Compound	Space group	Case	Theory	Remark	Calculated Eg^dir [eV]	measured
CdHgS2 (cadmium mercury sulfide)	R3m, rhombohedral	-	HSE06@PBE	-	1.092	-
(11-20)-oriented HfSiC2 surface	R3m, rhombohedral	9.9 Å thick film	PBE0@PBE	-	2.406	-
CuP2 (copper diphosphide)	P21/c, monoclinic	-	GGA-PBE	-	0.857	-
SnPtS2Se2	C2/m	sheet, 1 layer	r²SCAN	-	1.741	-
(001)-oriented scheelite-type barium tungsten oxide surface	-	6.5 Å thick film	HSE06@PBE	-	6.398	-
AlGaN2 (aluminum gallium nitride)	P3m1, trigonal	(11-20) face, 9.4 Å thick film	PBE0@PBE	-	4.338	-
Ga2SeS	Pmn21, orthorhombic	-	DFT-LDA	-	1.748	-
2H-tungsten(IV) telluride	-	2D slab, 3 layers thick	rev-vdW-DF2	-	1.017	-
(311)-oriented cubic strontium difluoride surface	Fm-3m, cubic	13.9 Å thick film	GGA-PBEsol	doubtful: the cell's symmetry or starting geometry may have kept it from a lower structure	5.413	-
HfZrO4 (hafnium zirconate)	I41/a, tetragonal	(110) face, 7.1 Å thick film	GGA-PBE	-	3.612	-
(110)-oriented rock-salt lead monoselenide surface	-	19.8 Å thick film	DFT-LDA	-	0.202	bulk PbSe (rocksalt, Fm-3m): smallest direct gap = 0.29 eV (300 K, direct)
(11-20)-oriented In4AlP3As2 surface	R3m, rhombohedral	8.4 Å thick film	HSE	-	1.889	-